DFT results

[DFT (r2SCAN)] triclinic Ti5O9(121) (P-1, no. 2), terminated by half a plane of O over half a plane of O and O: specific surface energy = 0.98 J m⁻²
[DFT (r2SCAN)] Zr0.95Ce0.05O2 (P21/c, no. 14), chemically disordered alloy: mean atomic volume = 11.9 Å³/atom
[r2SCAN with HSE06 band edges] trigonal MgZn4S5 (P3m1, no. 156), F_S, 1a site (0, 0, 0.13), most favorable growth conditions for the defect (remark: further charges may be stable): defect formation energy of the +1 charge state for EF at the valence band edge = -0.07 eV, defect formation energy of the -1 charge state for EF at the valence band edge = 5.06 eV
[r2SCAN+rVV10 with HSE06 band edges] Cs2RbInP2 (Ibam), Rb on Cs's site, in the growth that favours it most: defect formation energy of the +2 charge state for EF at the valence band edge = 0.72 eV, defect formation energy of the 0 charge state for EF at the valence band edge = 0.05 eV, defect formation energy of the -1 charge state for EF at the valence band edge = 2.21 eV
[DFT (r2SCAN)] L21 Ni2ZrGa(110), terminated by Ni2ZrGa over Ni2ZrGa: displacement of surface nickel atoms away from the middle of the slab = -0.13 Å, displacement of surface zirconium atoms away from the middle of the slab = 0.17 Å, displacement of surface gallium atoms away from the middle of the slab = -0.03 Å
[DFT (r2SCAN)] AlPAs (75.4% As) (F-43m, no. 216), chemically disordered alloy: ΔH_mix = 3.8 meV/atom, solid-solution interaction parameter W = 0.041 eV per shared site, density ρ = 3.39 g/cm³, relative volume deviation from Vegard's law = -0.1 %
[hybrid DFT (HSE06)] Hf3ZrO8 (P-1), (11-2) surface, ending in 2 O over 2 O and 2 O, from the bulk band edges: conduction band minimum below the vacuum level = 2.38 eV
[hybrid DFT (HSE06)] monoclinic Al2Se3 (Cc, no. 9), N_Se, on the 4a site, fractional coordinates 0.36, 0.41, 0.12 (remark: further charges may be stable): (0/-) acceptor level above the valence band = 0.38 eV, (0/-) acceptor level below the conduction band = 2.52 eV
[r2SCAN+rVV10] rocksalt GdTe(110), terminated by half a plane of GdTe over GdTe: specific surface energy = 1.05 J m⁻²
[DFT (r2SCAN)] monoclinic Cu3GaAl2Se6(111) (C2, no. 5), terminated by 3 Se over Ga2Al, 3 Se and 3 Al, from the bulk band edges: conduction band minimum below the vacuum level = 4.15 eV
[DFT (r2SCAN)] L10 MnIr (P4/mmm), dilute Sc solute (remark: it replaces Mn): ΔH_sol at saturation = 0.95 eV, volume difference relative to the pure host = 7.2 Å³ per solute atom
[r2SCAN+rVV10] InGa3As4 (P-43m): mean atomic volume = 23.9 Å³/atom
[DD-RSH-CAM] GaVO4 (Cmcm), Mo on V's site (remark: further charges may be stable): (+/0) donor level above the valence band = 4.55 eV, (+/0) donor level below the conduction band = 1.77 eV
[DFT (r2SCAN)] hexagonal TmCo4B(10-11) (P6/mmm, no. 191), terminated by half a plane of Tm over Co: directionally averaged tensile surface stress = 0.9 N/m
[DFT (r2SCAN)] LaNiCuAl (R3m), (10-14) surface, ending in Cu over LaAl: WF = 3.28 eV
[r2SCAN+rVV10 with HSE06 band edges] GaAl4Sb5 (Imm2), Tm on Ga's site, in the growth that favours it most: formation energy with the Fermi level at midgap = 1.95 eV